Compound; Case; Functional; Remark; Distance of closest approach r_0 at E = 1 eV [Å]; Distance of closest approach r_0 at E = 3 eV [Å]; Distance of closest approach r_0 at E = 10 eV [Å]; Distance of closest approach r_0 at E = 30 eV [Å]; Distance of closest approach r_0 at E = 100 eV [Å]
neutral B atom interacting with a neutral Pb atom in vacuum; lowest electronic state found, head-on collision, by centre-of-mass energy; scalar-relativistic PBE0; "not checked against measurements; lacks spin-orbit coupling, which matters here"; 1.669; 1.569; 1.378; 1.145; 0.874